{"compound": "Zn2AuLa(001) surface", "space_group": "Cmcm, #63", "system": "thickness t = 10.1 Å", "method": "r2SCAN+D3(BJ)-ATM", "remark": "doubtful: it includes the strain energy of another functional's geometry", "γ_surf [J m⁻²]": 1.26}
{"compound": "Ru5Zr4Y", "space_group": "P4/mmm, #123", "method": "LDA", "electronic density of states near the Fermi level (within about 0.2 eV) [states/eV per atom]": 0.296}
{"compound": "Pd8CoFeMn", "space_group": "Cm, #8", "method": "MACE-MPA-0 (machine-learned potential)", "Voigt–Reuss–Hill shear modulus [GPa]": 59.62, "Young's modulus (Voigt–Reuss–Hill average) [GPa]": 158.8, "highest zone-center phonon frequency of the computed cell [cm-1]": 206.6, "mixing energy relative to Fe2CoPd8 and Mn2CoPd8 in the C2/m structure [meV atom⁻¹]": 2.477, "Poisson's ratio (Voigt–Reuss–Hill average)": 0.332, "vL (polycrystal) [km/s]": 4.761}
{"compound": "RuLa2Ca2", "space_group": "P4/mmm, #123", "system": "neutral Ca-on-La antisite defect, vs. pure elements, 30 atoms/cell", "method": "SOGGA", "remark": "doubtful: it includes the strain energy of another functional's geometry", "E_form [eV]": 0.16}